DFT results

Ti4VSiSb2 (I4/mcm) by r²SCAN -> incompressibility 128 GPa
Fe6GaAl5 (Cmmm, #65), (010) face by r²SCAN -> r2SCAN-calculated energy of nondissociative adsorption of N2 -0.34 eV
BaMg2O3 (Cmc2_1, #36) by HSE06 -> computed direct gap E_g^dir 5.14 eV, computed E_g^SOC 5.04 eV, calculated density 4.30 g/cc, energy above the lowest-energy combination of other phases 76 meV per atom
BaBi2O6 (P-31m, #162) by HSE06 -> computed direct gap E_g^dir 2.99 eV, calculated density 6.94 g/cc, energy above the lowest-energy combination of other phases -11 meV per atom [experiment: optical gap = 1.93 eV (diffuse reflectance)]